Calculated properties

DFT-r2SCAN gives CaCo3 [R-3m] a nearest-neighbour spacing d(Co–Co) of 2.38 Å and a minimum Ca–Co interatomic distance of 2.96 Å. DFT-r2SCAN gives RhLa6Ge2S14 [P1, #1] a minimum Ge–S interatomic distance of 2.18 Å, a minimum Rh–S interatomic distance of 2.46 Å and a minimum La–S interatomic distance of 2.81 Å. r2SCAN+rVV10 gives Ba2PaAs3 [C2/m] a minimum Pa–As interatomic distance of 2.89 Å and a minimum Ba–As interatomic distance of 3.16 Å. r2SCAN+rVV10 gives AcK3Sb2Se6 [C2/m, #12] a minimum Sb–Se interatomic distance of 2.91 Å, a minimum Ac–Se interatomic distance of 3.09 Å and a minimum K–Se interatomic distance of 3.21 Å. DFT-r2SCAN gives Sr2VN3 [Cmce] a minimum V–N interatomic distance of 1.76 Å and a minimum Sr–N interatomic distance of 2.61 Å. DFT-r2SCAN gives Cr2Ra2OSe2F2 [I4/mmm, #139] a minimum Cr–O interatomic distance of 2.11 Å, a minimum Ra–F interatomic distance of 2.70 Å and a minimum Cr–Se interatomic distance of 2.76 Å. r2SCAN+rVV10 gives Sr6Te3Se2S [C2/m, #12] a minimum Sr–S interatomic distance of 3.09 Å, a minimum Sr–Se interatomic distance of 3.14 Å and a minimum Sr–Te interatomic distance of 3.27 Å. DFT-r2SCAN gives AlRu5Ta2B2 [P4/mbm, #127] a minimum Ru–B interatomic distance of 2.16 Å, a minimum Ru–Al interatomic distance of 2.56 Å and a minimum Ta–B interatomic distance of 2.58 Å. DFT-r2SCAN predicts that Y6Ir5Au [Cmmm] has a minimum Y–Ir interatomic distance of 2.95 Å and a minimum Y–Au interatomic distance of 3.01 Å. r2SCAN+rVV10 predicts that AlCeRbS4 [P2_1/m, #11] has a minimum Al–S interatomic distance of 2.21 Å, a minimum Ce–S interatomic distance of 2.73 Å and a minimum Rb–S interatomic distance of 3.22 Å. r2SCAN+rVV10 gives UIClF [R3m, #160] a minimum U–F interatomic distance of 2.42 Å, a minimum Cl–F interatomic distance of 2.94 Å and a minimum U–I interatomic distance of 3.29 Å. r2SCAN+rVV10 predicts that TiAg2Na2S4 [I-42m, #121] has a minimum Ti–S interatomic distance of 2.28 Å, a minimum Ag–S interatomic distance of 2.56 Å and a minimum Na–S interatomic distance of 2.69 Å. DFT-r2SCAN predicts that CuRhHf [Cmcm, #63] has a nearest-neighbour spacing d(Cu–Cu) of 2.52 Å, a minimum Rh–Cu interatomic distance of 2.61 Å and a minimum Hf–Rh interatomic distance of 2.70 Å. DFT-r2SCAN predicts that Tl4BiPa3O12 [Im-3m] has a minimum Bi–O interatomic distance of 2.14 Å, a minimum Pa–O interatomic distance of 2.17 Å and a minimum Tl–O interatomic distance of 3.07 Å. DFT-r2SCAN predicts that Sn2Pt2AcLi [P-3m1, #164] has a minimum Pt–Sn interatomic distance of 2.67 Å, a minimum Li–Sn interatomic distance of 2.94 Å and a minimum Ac–Pt interatomic distance of 3.42 Å. r2SCAN+rVV10 gives Sr4Ba2Sb3O2 [I4/mmm, #139] a minimum Ba–O interatomic distance of 2.55 Å, a minimum Sr–O interatomic distance of 2.57 Å and a minimum Sr–Sb interatomic distance of 3.36 Å. r2SCAN+rVV10 gives Fr6H5F [C2/m, #12] a minimum Fr–F interatomic distance of 3.08 Å and a minimum Fr–H interatomic distance of 3.16 Å. r2SCAN+U gives PuCoF6 [R-3, #148] a minimum Co–F interatomic distance of 2.03 Å and a minimum Pu–F interatomic distance of 2.17 Å. DFT-r2SCAN gives TiW3B4 [Pmm2] a nearest-neighbour spacing d(B–B) of 1.84 Å, a minimum Ti–B interatomic distance of 2.32 Å and a minimum W–B interatomic distance of 2.32 Å. r2SCAN+U gives BaLu2CuO5 [Pnma] a minimum Cu–O interatomic distance of 1.97 Å, a minimum Lu–O interatomic distance of 2.22 Å and a minimum Ba–O interatomic distance of 2.61 Å. DFT-r2SCAN gives Ti3Zn [Pm-3m] a nearest-neighbour spacing d(Ti–Ti) of 2.84 Å and a minimum Ti–Zn interatomic distance of 2.84 Å. DFT-r2SCAN predicts that Cu3Sn [Pm-3m] has a nearest-neighbour spacing d(Cu–Cu) of 2.71 Å and a minimum Cu–Sn interatomic distance of 2.71 Å. r2SCAN+rVV10 gives C10H22Cl4N2Pd [P21/c] a minimum N–H interatomic distance of 1.03 Å, a minimum H–C interatomic distance of 1.09 Å, a minimum H–Cl interatomic distance of 2.21 Å and a minimum Pd–Cl interatomic distance of 2.31 Å. r2SCAN+U+rVV10 predicts that C7H13FeNO9 [P-1, #2] has a minimum H–O interatomic distance of 0.97 Å, a minimum H–C interatomic distance of 1.08 Å, a minimum C–O interatomic distance of 1.25 Å, a minimum N–C interatomic distance of 1.33 Å, a nearest-neighbour spacing d(C–C) of 1.38 Å and a minimum Fe–O interatomic distance of 2.03 Å. r2SCAN+rVV10 gives K8SnSb4 [Fd-3m] a minimum Sn–Sb interatomic distance of 2.90 Å, a minimum K–Sn interatomic distance of 3.51 Å and a minimum K–Sb interatomic distance of 3.61 Å. r2SCAN+rVV10 predicts that AlCeTlS4 [P2_1/m, #11] has a minimum Al–S interatomic distance of 2.21 Å, a minimum Ce–S interatomic distance of 2.74 Å and a minimum Tl–S interatomic distance of 3.08 Å. DFT-r2SCAN predicts that AuCu3Zr4 [Pmm2, #25] has a nearest-neighbour spacing d(Cu–Cu) of 2.56 Å, a minimum Cu–Au interatomic distance of 2.63 Å, a minimum Zr–Cu interatomic distance of 2.77 Å and a minimum Zr–Au interatomic distance of 2.83 Å. DFT-r2SCAN predicts that GaY2Si [Amm2, #38] has a minimum Ga–Si interatomic distance of 2.53 Å, a minimum Y–Ga interatomic distance of 3.01 Å and a minimum Y–Si interatomic distance of 3.01 Å. DFT-r2SCAN predicts that BiCo6Sc12 [Im-3, #204] has a nearest-neighbour spacing d(Co–Co) of 2.12 Å, a minimum Sc–Co interatomic distance of 2.42 Å and a minimum Sc–Bi interatomic distance of 3.26 Å. r2SCAN+rVV10 gives Ba6N3ClF2 [P-3m1, #164] a minimum Ba–N interatomic distance of 2.75 Å, a minimum Ba–F interatomic distance of 2.91 Å and a minimum Ba–Cl interatomic distance of 3.30 Å. DFT-r2SCAN gives Ta6Mo3Ir [P21/m] a minimum Ta–Mo interatomic distance of 2.73 Å, a minimum Ta–Ir interatomic distance of 2.77 Å and a nearest-neighbour spacing d(Ta–Ta) of 2.79 Å. r2SCAN+rVV10 predicts that AgHP2O6 [C2/c, #15] has a minimum H–O interatomic distance of 1.19 Å, a minimum P–O interatomic distance of 1.47 Å and a minimum Ag–O interatomic distance of 2.18 Å.